compound  space group  system  functional  specific surface energy [J/m²]
(10-10)-oriented alpha2-Ti3Ga surface  -  TiGa-terminated, with 2 Ti beneath  DFT (r2SCAN)  2.06
(001)-oriented Ba4Mn3O10 surface  Cmce  terminated by half a plane of O, with BaMnO2, Ba, 2 O, Mn, 2 O, Ba, BaMnO2, 2 O and Mn beneath  r2SCAN+U  0.90
(101)-oriented TlSe-type InGaSe2 surface  I4/mcm  Se-terminated, with InGa beneath  r2SCAN+rVV10  0.52
(110)-oriented Fe5Ir surface  Cmmm  terminated by half a plane of Fe, with Fe, Fe and Ir beneath  DFT (r2SCAN)  2.61
SnGe3O8  Immm  (010) surface, ending in 2 O over SnGe3O4  DFT (r2SCAN)  1.19
(100)-oriented AlVO3 surface  P-1  O-terminated, with O and AlV beneath  r2SCAN+U  1.54
(01-1)-oriented Cs2Ni(NO3)4 surface  P-1  O-terminated, with O and 2 Cs beneath  r2SCAN+U  0.13
La2NiScO6  P21/c  (111) surface, ending in 4 O over O  r2SCAN+U  1.08
(111)-oriented RhBe surface  Pm-3m  terminated by half a plane of Rh, with Be beneath  DFT (r2SCAN)  2.81
(100)-oriented Nb2Pd3S8 surface  Pbam  S-terminated, with Pd, S, S, Nb and S beneath  DFT (r2SCAN)  0.22
(010)-oriented double perovskite NiMnSc2O6 surface  -  O-terminated, with O and Sc beneath  r2SCAN+U  1.74
(21-34)-oriented Gd6BiO12 surface  R-3  GdO3-terminated, with Gd4BiO6 beneath  DFT (r2SCAN)  1.16
swedenborgite (NaBe4SbO7)  -  (10-10) face, terminated by half a plane of O, with NaBeSbO beneath  DFT (r2SCAN)  1.83
(112)-oriented CrVO4-type FePO4 surface  -  O-terminated, with O, O and PO beneath  r2SCAN+U  0.59
(100)-oriented V5Ge3 surface  I4/mcm  V-terminated, with Ge beneath  DFT (r2SCAN)  2.06
(101)-oriented CaBe2Ge2-type SrPd2Sb2 surface  -  terminated by half a plane of Sr, with half a plane of Sr and PdSb beneath  DFT (r2SCAN)  0.75